Simulation summary

compound & space group & method & electronic permittivity & ionic permittivity & refractive index & birefringence & reflectance below the gap & electronic polarisability [Å³ per formula unit] \\
\hline
lithium hexafluorostannate & P4₂/mnm & r2SCAN meta-GGA & 2.11 & 4.23 & 1.45 & 0.019 & 0.034 & 6.50 \\
bismuth aluminum fluoride BiAlF₆ & R3̄ & r2SCAN meta-GGA & 2.41 & 6.57 & 1.55 & 0.006 & 0.047 & 8.46 \\